Calculations on Au incorporated on the Ga sublattice in beta-Ga2O3 (octahedral Ga site, neutral, 1e20 defects/cm³, averaged over directions) with HSE06 (partly with r²SCAN force constants) + T-matrix and Boltzmann transport (remark: the same calculation in r2SCAN missed its lab check) yield a lattice thermal conductivity κ_L at room temperature for a boundary mean free path of 20 nm of 4.93 W m-1 K-1, a lattice thermal conductivity κ_L at room temperature for a boundary mean free path of 100 nm of 7.46 W m-1 K-1 and a lattice thermal conductivity κ_L at room temperature for a boundary mean free path of 1000 nm of 10.9 W m-1 K-1.
Calculations on interstitial C in MgO (space group Fm-3m) (charge +4, no free-carrier scattering) with PBEsol (partly with r²SCAN force constants) + T-matrix and Boltzmann transport (remark: the same calculation in r2SCAN missed its lab check on dopants that give free carriers; the defect's scattering is probably a little low) yield a k_L (300 K, defect conc. 1e17 cm⁻³) of 54.2 W m-1 K-1, a k_L (300 K, defect conc. 1e18 cm⁻³) of 53.7 W m-1 K-1, a κ_L at room temperature with 1 × 10¹⁹ defects/cm³ of 49.8 W m-1 K-1, a k_ph (300 K, defect conc. 1e20 cm⁻³) of 32.2 W m-1 K-1 and a lattice part of the thermal conductivity at room temperature with 1 × 10²¹ defects per cm³ of 13.0 W m-1 K-1.
With PBEsol (partly with r²SCAN force constants) + T-matrix and Boltzmann transport, we obtain for Sr incorporated on the In sublattice in zinc blende InP (charge -1, no free-carrier scattering, 1e20 defects/cm³) (remark: the same calculation in r2SCAN missed its lab check on dopants that give free carriers; the defect's scattering is probably a little low) a LTC at room temperature with the defect modelled solely by changes in interatomic force constants of 16.9 W m-1 K-1.
Calculations on Gd incorporated on the C sublattice in 4H-CSi (space group P63mc) (4H polytype, quasi-cubic (k) C site, charge +2, 1 unpaired electron, Gd relaxed off the site, no free-carrier scattering, averaged over directions) with r²SCAN + T-matrix and Boltzmann transport (remark: this method missed its lab check on dopants that give free carriers; the defect's scattering is probably a little low; leaves out scattering by the defect's spin or reorientation; may not be converged in the phonon mesh; rough, as it's largely extrapolated to long waves) yield a lattice part of the thermal conductivity at room temperature with 1 × 10²¹ defects per cm³ of 23.0 W m-1 K-1.
Calculations on W on In's site in wurtzite InN (space group P63mc) (charge +3, no free-carrier scattering, 1e20 defects/cm³) with r²SCAN + T-matrix and Boltzmann transport (remark: this method missed its lab check on dopants that give free carriers; the defect's scattering is probably a little low) yield a κ_L (⊥ c, 300 K) of 50.4 W m-1 K-1 and a κ_L ∥ c at room temperature of 52.1 W m-1 K-1.
With HSE06 (partly with r²SCAN force constants) + T-matrix and Boltzmann transport, we obtain for Pb incorporated on the In sublattice in zinc blende AsIn (charge +1, no free-carrier scattering) (remark: the same calculation in r2SCAN missed its lab check on dopants that give free carriers; the defect's scattering is probably a little low) a k_L (300 K, defect conc. 1e17 cm⁻³) of 27.2 W m-1 K-1, a k_L (300 K, defect conc. 1e18 cm⁻³) of 27.1 W m-1 K-1, a κ_L at room temperature with 1 × 10¹⁹ defects/cm³ of 25.5 W m-1 K-1, a k_ph (300 K, defect conc. 1e20 cm⁻³) of 18.8 W m-1 K-1 and a lattice part of the thermal conductivity at room temperature with 1 × 10²¹ defects per cm³ of 9.31 W m-1 K-1.
With HSE06 (partly with r²SCAN force constants) + T-matrix and Boltzmann transport, we obtain for interstitial N in zinc blende BP (charge -1, no free-carrier scattering, 1e20 defects/cm³) (remark: the same calculation in r2SCAN missed its lab check on dopants that give free carriers; may not be converged in the phonon mesh; from a small supercell, whose images affect the defect strongly; rough, as an atom is too loosely held to be harmonic) a lattice thermal conductivity κ_L at room temperature for a boundary mean free path of 20 nm of 29.4 W m-1 K-1, a lattice thermal conductivity κ_L at room temperature for a boundary mean free path of 100 nm of 72.7 W m-1 K-1 and a lattice thermal conductivity κ_L at room temperature for a boundary mean free path of 1000 nm of 153 W m-1 K-1.
Calculations on Fe incorporated on the Hf sublattice in baddeleyite-type HfO2 (charge -2, 4 unpaired electrons, no free-carrier scattering, 1e20 defects/cm³, averaged over directions) with r²SCAN + T-matrix and Boltzmann transport (remark: this method missed its lab check on dopants that give free carriers; leaves out scattering by the defect's spin or reorientation; the host's anharmonic force constants fit less well than usual) yield a κ_lat at room temperature with the defects modeled as pure mass disorder of 12.4 W m-1 K-1.